formula  space group  method  remark  enthalpy of formation [eV/atom]
Al2CO  R-3m  HSE  doubtful: it includes the strain energy of another functional's geometry  -1.37